First-principles data

Q: What does r2SCAN give for Pt5AlP (P4/mmm)?
A: The electronic density of states at the Fermi level N(EF) is 0.12 per eV per atom.

Task: estimate the r2SCAN result for CsCl-type TmCd (Pm-3m).
Answer: electronic density of states at the Fermi level N(EF) 0.67 per eV per atom